Computed values

compound; system; method; remark; enthalpy of reaction at 298 K [kJ/mol]
gas-phase reaction Si(CH3)3(OCH3) + Si(OH)2(OSiH3)2 → Si(CH3)3(OSi(OH)(OSiH3)2) + CH3OH; "second reactant: a molecular model of a geminal silanol; surface modeled: silica"; PBE0-D3(BJ)//ωB97X-D3(BJ); not checked against measurements; -26.4